When Naᵢ migration in hexagonal HfB₂ (hafnium diboride) (space group #191) is calculated with RPBE on r2SCAN geometries (remark: not checked against measurements; may not be converged with the cell's size), the solution energy at the highest saddle point, relative to bulk Na is 13.37 eV.
When Pdᵢ migration in tetragonal WSi₂ (tungsten silicide) (space group #139) is calculated with optB86b-vdW on r2SCAN geometries (remark: not checked against measurements; may not be converged with the cell's size), the solution energy at the highest saddle point, relative to bulk Pd is 7.25 eV.
When Sn migration by the interstitial mechanism in ZrB2 (space group P6/mmm) is calculated with RPBE on r2SCAN geometries (remark: not checked against measurements; may not be converged with the cell's size; a lower path may be missing), the solution energy at the highest saddle point, relative to bulk Sn is 15.19 eV.
We ran DFT-r2SCAN on Mgᵢ migration in hexagonal TaN (tantalum(III) nitride) (space group #189) (remark: not checked against measurements; may not be converged with the cell's size) and found that its solution energy at the highest saddle point, relative to bulk Mg is 10.67 eV.